Within r2SCAN+rVV10, the reaction N-H* + ZnMe2 → N-ZnMe* + CH4 (first ligand exchange) on β-Si₃N₄(0001) terminated with 6.0 NH₂ and 6.0 NH groups per nm² (simulation box cross-sectional area: 1.50 nm2) is found to have a saddle-point distance R(H···C) of the bond formed in the reaction of 1.44 Å, a saddle-point distance R(Zn···N) of the bond formed in the reaction of 2.18 Å, a TS bond length of the scissile N-H bond of 1.34 Å, a TS bond length of the scissile Zn-C bond of 2.25 Å and a lower limit for the imaginary reaction-coordinate frequency of the activated complex of 1387 cm-1.
Within r2SCAN meta-GGA, a V_O complex with 2 N replacing 2 neighboring O, near the a-SiO₂/a-InGaZnO₄ interface (0.3 Å from interface 1 on the amorphous SiO₂ side) (remark: one site in one model; one charge is only metastable; involves a charge at which two N have bonded as N2 or its anion; the defect moves or rebonds away from this site; includes a wider rearrangement of the stack; an unsure charge correction; the same calculation in HSE06 missed its lab check) is found to have a thermodynamic transition level ε(+6/+4) relative to the valence band maximum of amorphous InGaZnO₄ of -0.01 eV, a thermodynamic transition level ε(+5/+4) relative to the valence band maximum of amorphous InGaZnO₄ of -0.16 eV and a thermodynamic transition level ε(+3/+2) relative to the valence band maximum of amorphous InGaZnO₄ of 2.30 eV.
atomic nitrogen adsorbed on the Mo(110) surface with 2.3 preadsorbed acetylacetonate ligands per nm² (1.75 nm² cell, acac: acetylacetonate) was studied in r2SCAN+rVV10//rev-vdW-DF2 (remark: the same calculation in rev-vdW-DF2 missed its lab check on clean surfaces; the layer has a lower arrangement that the search missed; the clean surface's cell may differ in width), where its shift in adsorption energy vs. the clean surface (positive if weaker) equals -0.03 eV.
Within r2SCAN+rVV10, the antipolar Pbca phase of ZrO₂ with La substituted on 6.25% of the cation sites and 1.56% of the O sites vacant for charge compensation (on a (001) polar-phase template at -2% epitaxial strain, in its own energetically favored orientation, one Zr₃₀La₂O₆₃ quasirandom configuration) is found to have a cell volume per cation of 34.30 Å3 and a σin-plane, mean (+ tensile, − compressive) of -0.1 GPa.
Within HSE06 hybrid DFT, interstitial oxygen near the interface between amorphous HfO₂ and the underlying amorphous In₂O₃ (z = 5.0 Å into a-In₂O₃ (z = 0 at interface 2), bonding neighbors: q = +2, 2 In + 1 O, and q = -2, 3 In) (remark: one site in one model; one charge is only metastable; the glass itself may hold the carrier; includes a wider rearrangement of the stack; the defect moves or rebonds away from this site; not converged with the cell's size; this method missed its lab check) is found to have a thermodynamic transition level ε(0/-1) relative to the valence band maximum of amorphous In₂O₃ of 2.61 eV, a (0/-1) charge transition level below the CBM of amorphous In₂O₃ of -0.57 eV, a thermodynamic transition level ε(0/-1) relative to the valence band maximum of amorphous HfO₂ of 2.69 eV, a (0/-1) charge transition level below the CBM of amorphous HfO₂ of 2.87 eV, a thermodynamic transition level ε(0/-2) relative to the valence band maximum of amorphous In₂O₃ of 2.08 eV and a (0/-2) charge transition level below the CBM of amorphous In₂O₃ of -0.04 eV.
Within HSE06 hybrid DFT, a vanadium-for-hafnium substitution in m-HfO₂ (charge 0, spin 1/2, about C1 symmetry, nucleus: O with 3 Hf at 2.14 to 2.25 Å and 1 V at 2.18 Å, 2.18 Å from the atom with the most spin) is found to have an oxygen-17 hyperfine interaction tensor eigenvalue closest to zero of -2.53 MHz, an intermediate-magnitude principal value of the ¹⁷O hyperfine tensor of 3.29 MHz, a largest-magnitude principal value of the ¹⁷O hyperfine tensor of 7.01 MHz and a core spin-polarisation contribution to A_iso(¹⁷O) of -0.52 MHz.
Within G0W0@r2SCAN + r2SCAN relaxation energies, a niobium-for-lanthanum substitution in cubic La₂O₃ (at the 24d position, 6 × O at ⟨d⟩ = 2.45 Å) (remark: less sure for a partly filled d or f shell; r2SCAN misplaces the host's 4f levels; a charge may not be stable; the host's gap may be too narrow; not converged with the cell's size; not checked against measurements) is found to have an ε(+2/+1) − Ev of 4.32 eV and an ε(+1/0) − Ev of 4.27 eV.
a single Fe adatom on Si(111) with one CH₃ on each top Si atom (non-reacted adsorption configuration) was studied in r2SCAN+rVV10 (remark: this method missed its lab check; may include a change of the surface itself; an atom lies within the surface), where its E_bind vs. free atom (> 0 if bound) equals 3.21 eV.